With r2SCAN+rVV10, we obtain for the TaNi2 (110) [I4/mmm]/BaO2 (001) [I4/mmm] interface a shortest nearest-neighbour distance across the interface of 1.77 Å and a dipole potential step across the interface of 0.21 eV. Calculations on the CrB (021) [Cmcm]/CaNb2O6 (110) [Pbcn] interface with r2SCAN+rVV10 yield a shortest nearest-neighbour distance across the interface of 1.37 Å and a dipole potential step across the interface of 1.52 eV. With r2SCAN+rVV10, we obtain for C2/c Pd5B2(100) on I-42d AgInSe2(101) a shortest nearest-neighbour distance across the interface of 2.49 Å and a dipole potential step across the interface of -0.88 eV. Calculations on the Cs (110) [Im-3m]/CuAlSe2 (101) [I-42d] interface with r2SCAN+rVV10 yield a shortest nearest-neighbour distance across the interface of 3.28 Å and a dipole potential step across the interface of -1.93 eV. Calculations on the LuRh2 (110) [Fd-3m]/Ba3MgNb2O9 (11-20) [P-3m1] interface with r2SCAN+rVV10 yield a shortest nearest-neighbour distance across the interface of 2.14 Å and a dipole potential step across the interface of 0.88 eV. Calculations on the MoP2 (010) [Cmc2_1]/ZrGeO4 (001) [I4_1/a] interface with r2SCAN+rVV10 yield a shortest nearest-neighbour distance across the interface of 1.71 Å and a dipole potential step across the interface of 0.66 eV. Calculations on the YbHg (110) [Pm-3m]/ScPtSb (110) [F-43m] interface with r2SCAN+rVV10 yield a shortest nearest-neighbour distance across the interface of 2.84 Å and a dipole potential step across the interface of -0.67 eV. With r2SCAN+rVV10, we obtain for the PtSb (10-10) [P6_3/mmc]/LiI (100) [Fm-3m] interface a shortest nearest-neighbour distance across the interface of 3.19 Å and a dipole potential step across the interface of 0.12 eV. With r2SCAN+rVV10, we obtain for the ZrRu (100) [Pm-3m]/MoS2 (0001) [P6_3/mmc] interface a shortest nearest-neighbour distance across the interface of 2.55 Å and a dipole potential step across the interface of -0.64 eV. Calculations on the IrSb3 (110) [Im-3]/RbCaF3 (110) [Pm-3m] interface with r2SCAN+rVV10 yield a shortest nearest-neighbour distance across the interface of 2.09 Å. With r2SCAN+rVV10, we obtain for the As (0001) [R-3m]/CuAlS2 (101) [I-42d] interface a shortest nearest-neighbour distance across the interface of 2.38 Å and a dipole potential step across the interface of -0.42 eV. Calculations on the NiTe2 (0001) [P-3m1]/CdS (110) [F-43m] interface with r2SCAN+rVV10 yield a shortest nearest-neighbour distance across the interface of 2.97 Å and a dipole potential step across the interface of -0.50 eV. With r2SCAN+rVV10, we obtain for I4/m Ti4O5(101) on Fm-3m CaF2(111) a shortest nearest-neighbour distance across the interface of 2.05 Å and a dipole potential step across the interface of 1.59 eV. With r2SCAN+rVV10, we obtain for the Al2O3 (100) [C2/m]/ZnCr2O4 (100) [Fd-3m] interface a shortest nearest-neighbour distance across the interface of 1.89 Å and a dipole potential step across the interface of 0.52 eV. With r2SCAN+rVV10, we obtain for the TaN (10-10) [P-62m]/LuNbO4 (110) [C2/c] interface a shortest nearest-neighbour distance across the interface of 1.92 Å and a dipole potential step across the interface of 0.91 eV. With r2SCAN+rVV10, we obtain for the ScPt (110) [Pm-3m]/AlInP2 (112) [P-4m2] [zincblende (110)] interface a shortest nearest-neighbour distance across the interface of 2.42 Å and a dipole potential step across the interface of -0.63 eV.